First-principles data

SrSc3Te6 (C2/m), (001) surface | PBEsol | surface energy: 0.4 J/m2
cubic In1 La4 S3 (#221), compare: mixture | LDA | calculated band gap in LDA: 0.00 eV
tetragonal In1 Rb1 Te2 (#140), temperature: 300 | HSE06 | lattice thermal conductivity along c at 300 K by the Boltzmann equation in HSE06: 1.88 W/(m K)
chalcopyrite zinc germanium dinitride | r2SCAN | bulk modulus: 187 GPa